With DFT-PBE, we obtain for CdZnO$_2$ in P3m1 (under +4.5% shear between [0001] and [1$\bar{1}$00]) an energy relative to the unstrained cell of 1.792 meV/atom and a shear stress of 0.883 GPa.